First-principles data

- Si (elemental silicon), tellurium-germanium pair (Te_Si–Ge_Si), charge 0, atom: Te with 3 Si at 2.63 to 2.66 Å and 1 Ge at 2.76 Å, part of the defect: PBEsol ΔSCF on r²SCAN geometries (remark: such values missed their lab check, which had only other elements; one k-point can split like atoms by about 0.3 eV; less sure, as charge may have moved towards the hole) core-level Te 3d binding-energy shift (relative to Te on Si's site at charge +2) -1.15 eV